{"formula": "hydroxylated alpha-phase Al2O3 (0001) with 15.3 × 10¹⁴ bridging OH groups per cm²", "case": "Ga atom (bonded to 3 Br, and to O of the surface) of intact adsorbed GaBr3, surface coverage 0.73 nm⁻²", "xc": "r2SCAN+rVV10", "Ga-Br bond length (min) [angstrom]": 2.32, "distance from Ga to its farthest bonded Br neighbor [angstrom]": 2.34, "r(Ga_ads–O_surf) [angstrom]": 1.92, "height along the surface normal, measured from the adsorbate-free slab's topmost heavy atom [angstrom]": 2.2}